{"formula": "OH-terminated m-ZrO2(-111) (4.5 bridging OH nm⁻²)", "case": "surface O atom (bonded to 3 Zr, and to Zn of the adsorbate; 1.2 Å below the adsorbate-free surface's top heavy atom) beside intact adsorbed ZnEt2, 0.75 nm⁻² coverage", "xc": "r²SCAN+rVV10", "remark": "a bond of the surface opens", "d_min(O–Zr) [Å]": 2.13, "distance from O to its farthest bonded Zr neighbor [Å]": 2.24, "length of the O-Zn bond to the adsorbed species [Å]": 2.07}